DFT results

With r²SCAN+rVV10, we obtain for wurtzite Al0.67Sc0.33N with B on 8.33% of the cation sites ((0001) film at -3% biaxial strain, one quasi-random Al28Sc16B4N48 cell) (remark: this method missed its lab check) an in-plane optical dielectric constant (perpendicular to c) of 5.11 and an ion-clamped dielectric constant parallel to c of 5.29. Calculations on CH$_{2}$CCHCC(ads) → CHCCHCC(ads) + H(ads) on RhAl(110) with mixed Al/Rh termination with rev-vdW-DF2 yield a stretched C-H bond length in the TS geometry (bond breaking) of 1.63 Å, a ν$_{imag}$ of the transition state (magnitude, slab frozen) of 778 cm-1, a q$_{Bader}$(ads) at the TS of -1.42 e and a change in forward activation energy on including zero-point energy of -0.16 eV.